With LDA, we obtain for GaAlBi2 (space group P-4m2) (remark: without LO-TO splitting) a top zone-centre optical mode of 300 cm^-1. With GGA-PBEsol, we obtain for rhombohedral CuScO2 a lowest q = 0 optical phonon frequency ν_opt (minus sign if imaginary) of 132.1 cm^-1. With GGA-PBEsol, we obtain for NaRbSeO4 (space group P-3m1, trigonal) (remark: doubtful) a directionally averaged hole effective mass (harmonic mean) of 4.662 m_0. With PBE+U, we obtain for Fe4RbSbO7 (space group P63mc, hexagonal) a lattice parameter along the a axis of 6.299 angstrom and a lattice constant c of 10.46 angstrom. Calculations on Cd2Ge2S3Te (space group Pmmm) with LDA (remark: doubtful: it includes the strain energy of another functional's geometry) yield a formation energy of -0.33 eV per atom. With r²SCAN, we obtain for intermetallic RhCu2 (space group P-3m1, trigonal) a formation energy of 0.03 eV per atom. Calculations on P-AuBr (+2.4% biaxial strain in the (001) plane, other dimensions held) with LDA yield an electron effective mass of 0.72 m_0. With PBE+D3(BJ), we obtain for ordered Cd0.25Hg0.75Br2 (space group P-42m, tetragonal) (-2% biaxial strain in the (001) plane) a volume of 32.9 Å3/atom.